Simulation summary

Sr3Al2Ge2 (Immm, No. 71), (010)-oriented surface, film 4.8 angstroms in thickness by HISS (remark: doubtful: it includes the strain energy of another functional's geometry) => surface energy γ 0.8 J m⁻²